When a surface Ta atom (bonded to 10 Ta, and to Cl and Hf of the adsorbate; 0.1 Å below the adsorbate-free surface's top heavy atom; one of 2 alike) beside intact adsorbed HfCl4 on clean (110) surface of tantalum (adsorbate coverage of 0.81 per nm²) is calculated with r2SCAN on r2SCAN+rVV10 geometries (remark: partly dissociated, with a bond stretched by over 18%), the Bader charge of Ta (ground state) is 0.05 e and the Bader charge of Ta (with the core hole, counting its charge) is -0.71 e.